Calculated properties

Compound	Case	Method	Remark	log10 of the desorption rate constant in s⁻¹ at 200 °C	log10 of the desorption rate constant in s⁻¹ at 300 °C	log10 of the desorption rate constant in s⁻¹ at 400 °C
adsorbed Si(CH3)3(OC(CH3)(CHC(CH3)(O))) species on the (111) facet of Ir	-	detailed balance with unit sticking on optB88-vdW//rev-vdW-DF2	the same calculation in rev-vdW-DF2 missed its lab check on binding energies	-2.5	1.6	4.4
AlH2(N(CH3)2) adsorbed on Al-terminated θ-CuAl2(001)	-	detailed balance with unit sticking on RPBE//rev-vdW-DF2	the same calculation in rev-vdW-DF2 missed its lab check on binding energies; some starts fell apart, so it may be short-lived	3.7	6.2	7.9
CH4 adsorbed on Si-terminated ZrSi2(021) (axes c < a < b)	-	detailed balance with unit sticking on r2SCAN+rVV10//rev-vdW-DF2	the same calculation in rev-vdW-DF2 missed its lab check on binding energies	11.3	11.3	11.3
EtCpH adsorbed on Si-terminated NiSi2(111)	EtCpH: 1-ethylcyclopentadiene	detailed balance with unit sticking on r2SCAN+rVV10//rev-vdW-DF2	the same calculation in rev-vdW-DF2 missed its lab check on binding energies	2.2	5.1	7.0
HI on the Al/Ni-terminated (110) surface of NiAl	-	detailed balance with unit sticking on optB88-vdW//rev-vdW-DF2	the same calculation in rev-vdW-DF2 missed its lab check on binding energies; some starts fell apart, so it may be short-lived	9.8	10.5	10.9
CH3I adsorbed on Co/Si-terminated CoSi(100)	-	detailed balance with unit sticking on r2SCAN+rVV10//rev-vdW-DF2	the same calculation in rev-vdW-DF2 missed its lab check on binding energies; the slab's lower magnetic state isn't used	3.8	5.7	7.0
AlCl/Al3Ta(110) (Al-terminated)	-	detailed balance with unit sticking on optB88-vdW//rev-vdW-DF2	the same calculation in rev-vdW-DF2 missed its lab check on binding energies; some starts fell apart, so it may be short-lived	1.5	4.0	5.7
Al(CH3)3 adsorbed on Al-terminated γ-TiAl(110)	-	detailed balance with unit sticking on r2SCAN+rVV10//rev-vdW-DF2	the same calculation in rev-vdW-DF2 missed its lab check on binding energies; some starts fell apart, so it may be short-lived; the slab's lower magnetic state isn't used	5.7	7.8	9.2
MoO2F adsorbed on the Mo(110) surface	-	detailed balance with unit sticking on r2SCAN+rVV10//rev-vdW-DF2	the same calculation in rev-vdW-DF2 missed its lab check on binding energies	-41.9	-31.5	-24.2
SiBr4/NbSi2(10-12) (Si-terminated)	-	detailed balance with unit sticking on optB88-vdW//rev-vdW-DF2	the same calculation in rev-vdW-DF2 missed its lab check on binding energies	10.5	11.5	12.1
HN(CH3)2 adsorbed on the Co(0001) surface	-	detailed balance with unit sticking on optB88-vdW//rev-vdW-DF2	the same calculation in rev-vdW-DF2 missed its lab check on binding energies	5.6	7.5	8.8
BH2OC(CH3)(CHC(CH3)(O)) on Rh(111)	-	detailed balance with unit sticking on r2SCAN+rVV10//rev-vdW-DF2	the same calculation in rev-vdW-DF2 missed its lab check on binding energies; some starts fell apart, so it may be short-lived; the slab's lower magnetic state isn't used	-8.2	-3.4	-0.1